Calculated properties

## WMoO6, sheet, +1% biaxial strain in its plane
PBE results
mean distance to the nearest neighbour: 1.817 Å
height between the outermost atoms: 6.417 Å
shortest distance from Mo to its first shell of neighbours: 1.675 Å
longest distance from Mo to its first shell of neighbours: 1.675 Å

## PtTa2S4Se2, sheet
PBEsol results
mean distance to the nearest neighbour: 2.422 Å
height between the outermost atoms: 3.825 Å
lattice constant a: 3.267 Å
lattice constant b: 18.20 Å
mean distance from the Pt site to its 4 nearest neighbours: 2.360 Å

## SnWO$_{5}$ (I4mm, tetragonal), keeping the TiWO$_{5}$ lattice
r2SCAN results
mean distance to the nearest neighbour: 1.825 Å
mean distance from the Sn site to its 5 nearest neighbours: 1.926 Å

## TaW3 (Pm-3n), +2% biaxial strain in the (110) plane, other dimensions held
PBEsol results
mean distance to the nearest neighbour: 2.645 Å
shortest distance from W to its first shell of neighbours: 2.568 Å
longest distance from W to its first shell of neighbours: 3.176 Å

## Ga$_{3}$SbBi$_{2}$ (P3m1, trigonal), keeping the In$_{3}$SbBi$_{2}$ lattice
PBEsol results
mean distance to the nearest neighbour: 2.849 Å
mean distance from the Ga site to its 4 nearest neighbours: 2.872 Å

## Mn$_{2}$Fe$_{2}$Co$_{10}$NiPd (I4/mmm, tetragonal), under biaxial strain of +2% in the (001) plane, other dimensions fixed
PBEsol results
mean distance to the nearest neighbour: 2.481 Å
shortest distance from Mn to its first shell of neighbours: 2.465 Å
longest distance from Mn to its first shell of neighbours: 2.543 Å

## Hf3Se5Te, sheet, -0.8% uniaxial strain along a shortest lattice vector
PBE results
mean distance to the nearest neighbour: 2.701 Å
height between the outermost atoms: 3.421 Å
shortest distance from Se to its first shell of neighbours: 2.672 Å
longest distance from Se to its first shell of neighbours: 2.685 Å
transverse strain in the plane: 0.161 %

## Mg$_{2}$Cd$_{3}$ZnTe$_{6}$ (C222, orthorhombic), +1% [100] uniaxial strain, lateral dimensions fixed
r2SCAN results
mean distance to the nearest neighbour: 2.761 Å
shortest distance from Te to its first shell of neighbours: 2.678 Å
longest distance from Te to its first shell of neighbours: 2.852 Å

## CaSe (Fm-3m), on the lattice of CaS
PBE results
mean distance to the nearest neighbour: 2.858 Å
mean distance from the Se site to its 6 nearest neighbours: 2.858 Å

## gallium sesquioxide (Ga$_{2}$O$_{3}$) (Pna2$_{1}$, orthorhombic), keeping the Al$_{2}$O$_{3}$ lattice
r2SCAN results
mean distance to the nearest neighbour: 1.813 Å
mean distance from the Ga site to its first shell of neighbours: 1.907 Å

## ordered ZrS$_{0.5}$Se$_{1.5}$ (P3m1, trigonal), keeping the Sn$_{2}$SSe$_{3}$ lattice
PBE+D3(BJ) results
mean distance to the nearest neighbour: 2.660 Å
mean distance from the Zr site to its 6 nearest neighbours: 2.672 Å

## ordered Hf$_{0.25}$Ti$_{0.75}$O$_{2}$ (R$\bar{3}$m, rhombohedral), keeping the HfZr$_{3}$O$_{8}$ lattice
PBEsol results
mean distance to the nearest neighbour: 2.120 Å
mean distance from the Ti site to its 8 nearest neighbours: 2.169 Å

## ordered W$_{0.5}$Mo$_{0.5}$S$_{0.5}$Te$_{1.5}$ (P3m1, trigonal), strained +1.2% in shear between [11$\bar{2}$0] and [0001]
rVV10 results
mean distance to the nearest neighbour: 2.663 Å
shortest distance from Te to its first shell of neighbours: 2.743 Å
longest distance from Te to its first shell of neighbours: 2.769 Å

## ordered Ga$_{0.25}$Al$_{0.75}$N (Pm, monoclinic), strained +3.6% in shear between [100] and [010]
r2SCAN results
mean distance to the nearest neighbour: 1.890 Å
shortest distance from Al to its first shell of neighbours: 1.876 Å
longest distance from Al to its first shell of neighbours: 1.909 Å

## BaPbTi2O6 (P4/mmm), on the lattice of BaPbHf2O6
LDA results
mean distance to the nearest neighbour: 2.208 Å
mean distance from the Ti site to its 6 nearest neighbours: 2.051 Å

## SrCd$_{2}$Si$_{2}$ (P$\bar{3}$m1, trigonal), keeping the SrAl$_{2}$Si$_{2}$ lattice
r2SCAN results
mean distance to the nearest neighbour: 2.681 Å
mean distance from the Cd site to its 4 nearest neighbours: 2.609 Å